formula  symmetry  case  functional  result
Ca2ZnO3  P21/m, #11  -  SevenNet-l3i5 (machine-learned potential)  lowest optical phonon frequency at Γ (imaginary shown as negative) 44.86 cm^-1
ZrNbN2  P4/mmm  +1.12% shear strain between [110] and [001]  DFT (PBEsol)  lowest optical phonon frequency at Γ (imaginary shown as negative) 160.6 cm^-1
Na2HPS4  P1, #1  -  DFT (PBEsol)  lowest optical phonon frequency at Γ (imaginary shown as negative) 52.67 cm^-1; average ε∞ 3.855; static refractive index n(0) averaged over directions 1.963
TiNbVW  F-43m, #216  -  HSEsol+SOC  lowest optical phonon frequency at Γ (imaginary shown as negative) 155.4 cm^-1
Co3PtN  Pm-3m, #221  -  DFT (PBEsol)  lowest optical phonon frequency at Γ (imaginary shown as negative) 111.1 cm^-1
Y2ZnGa3  P3m1, #156  -  PET-OMAD-S (machine-learned potential)  lowest optical phonon frequency at Γ (imaginary shown as negative) 93.37 cm^-1
Ta2NiIrPt2Zn2  C222, #21  under biaxial strain of +0.8% in the (001) plane  DFT (PBEsol)  lowest optical phonon frequency at Γ (imaginary shown as negative) 65.12 cm^-1
Sn6STe5  P-3m1  at 1 GPa  r2SCAN meta-GGA  lowest optical phonon frequency at Γ (imaginary shown as negative) -61.04 cm^-1